{"formula": "InGaZnO4 (amorphous, low density, 5.24 g/cm³)", "case": "O atom (bonded to 2 In and 1 Ga at 1.84 to 2.09 Å), defect-free, quenched sample 6", "xc": "r2SCAN with semicore states", "remark": "such values missed their lab check; a learned potential made the glass", "NQCC C_Q for ¹⁷O [MHz]": 2.77}